{"compound": "NaPt3O4", "space_group": "Pm-3n, no. 223", "system": "tin substitutional on platinum (Sn_Pt), 1 in 12", "method": "r2SCAN meta-GGA", "a [Å]": 5.729, "average distance from the dopant site to its 4 nearest neighbors [Å]": 2.077, "ΔV/V (per-atom volumes) [%]": 1.555}
{"compound": "barium magnesium fluoride", "space_group": "Cmcm, no. 63", "system": "gold substitutional on magnesium (Au_Mg), 1 in 4", "method": "HSE06 hybrid DFT", "a [Å]": 4.309, "lattice parameter b [Å]": 14.82, "length of lattice vector c [Å]": 5.849, "average distance from the dopant site to its 6 nearest neighbors [Å]": 2.293, "ΔV/V (per-atom volumes) [%]": 6.590}
{"compound": "lanthanum monogermanide", "space_group": "Pnma, no. 62", "system": "gallium substitutional on germanium (Ga_Ge), 25% Ga", "method": "r2SCAN meta-GGA", "a [Å]": 8.533, "lattice parameter b [Å]": 4.167, "length of lattice vector c [Å]": 6.120, "average distance from the dopant site to its 2 nearest neighbors [Å]": 2.646, "ΔV/V (per-atom volumes) [%]": 0.697}
{"compound": "Hf2Ge", "space_group": "I4/mcm, no. 140", "method": "r2SCAN meta-GGA", "a [Å]": 6.609, "length of lattice vector c [Å]": 5.274, "expt.": "a = 6.574, c = 5.361 Å (CuAl2 type)"}
{"compound": "Ag3AsO4", "space_group": "P-43n", "system": "Cu substituting for As, 1 in 4", "method": "r2SCAN meta-GGA", "a [Å]": 6.094, "average distance from the dopant site to its 4 nearest neighbors [Å]": 1.855, "ΔV/V (per-atom volumes) [%]": -2.224}
{"compound": "Au6InSn3", "space_group": "Cmc21", "method": "DFT (PBEsol)", "a [Å]": 9.584, "lattice parameter b [Å]": 10.13, "length of lattice vector c [Å]": 8.487, "ρ [g/cc]": 13.32, "mean NN distance [Å]": 2.776, "smallest interatomic separation [Å]": 2.734}
{"compound": "Ir3Zn2", "space_group": "R-3m", "method": "DFT (PBEsol)", "a [Å]": 2.732, "length of lattice vector c [Å]": 31.90, "ρ [g/cc]": 17.09, "mean NN distance [Å]": 2.638, "smallest interatomic separation [Å]": 2.634}
{"compound": "fluorite-type PtSn2", "system": "vanadium substitutional on platinum, 1 in 8", "method": "r2SCAN meta-GGA", "a [Å]": 6.477, "average distance from the dopant site to its 8 nearest neighbors [Å]": 2.785, "ΔV/V (per-atom volumes) [%]": -0.182}
{"compound": "CaPtIn5", "space_group": "P4/mmm, no. 123", "system": "germanium substitutional on indium (Ge_In) (11-fold site), 1 in 20", "method": "r2SCAN meta-GGA", "a [Å]": 4.692, "length of lattice vector c [Å]": 7.483, "average distance from the dopant site to its 11 nearest neighbors [Å]": 3.125, "ΔV/V (per-atom volumes) [%]": -0.874}
{"compound": "rhenium triiodide", "space_group": "P2_1/m, no. 11", "system": "molybdenum substitutional on rhenium (Mo_Re) (7-fold site), 1 in 6", "method": "r²SCAN+rVV10", "a [Å]": 8.823, "lattice parameter b [Å]": 11.48, "length of lattice vector c [Å]": 9.254, "average distance from the dopant site to its 7 nearest neighbors [Å]": 2.721, "ΔV/V (per-atom volumes) [%]": -0.005}
{"compound": "TbNi4Au", "space_group": "F-43m", "method": "DFT (PBEsol)", "a [Å]": 6.846, "expt.": "a = 7.074 Å (MgSnCu4 type, X-ray powder diffraction)"}
{"compound": "CaZrIr4Si4", "space_group": "P4/mmm, no. 123", "system": "platinum substitutional on iridium (Pt_Ir), 1 in 12", "method": "r2SCAN meta-GGA", "a [Å]": 4.016, "length of lattice vector c [Å]": 9.950, "average distance from the dopant site to its 4 nearest neighbors [Å]": 2.434, "ΔV/V (per-atom volumes) [%]": 0.158}
{"compound": "SrCu2O2", "space_group": "I4_1/amd, no. 141", "system": "zinc substitutional on copper (Zn_Cu), 1 in 12", "method": "r2SCAN meta-GGA", "a [Å]": 5.473, "length of lattice vector c [Å]": 9.803, "average distance from the dopant site to its 2 nearest neighbors [Å]": 1.962, "ΔV/V (per-atom volumes) [%]": 0.591}
{"compound": "Fe6Ga2N", "space_group": "P4/mmm, no. 123", "system": "manganese substitutional on iron (Mn_Fe) (12-fold site), 1 in 24", "method": "r2SCAN meta-GGA", "a [Å]": 3.766, "length of lattice vector c [Å]": 7.448, "average distance from the dopant site to its 12 nearest neighbors [Å]": 2.623, "ΔV/V (per-atom volumes) [%]": 0.528}
{"compound": "In3Ga2As2Sb3", "space_group": "R3m, no. 160", "system": "tellurium substitutional on arsenic (Te_As) (next to 4 In), 1 in 8", "method": "r2SCAN meta-GGA", "a [Å]": 4.433, "average distance from the dopant site to its 4 nearest neighbors [Å]": 2.915, "ΔV/V (per-atom volumes) [%]": 2.036}
{"compound": "La2Ni4SbAs3", "space_group": "P-4m2, no. 115", "system": "lead substitutional on antimony (Pb_Sb), 1 in 4", "method": "r2SCAN meta-GGA", "a [Å]": 4.292, "length of lattice vector c [Å]": 9.717, "average distance from the dopant site to its 4 nearest neighbors [Å]": 2.561, "ΔV/V (per-atom volumes) [%]": 0.423}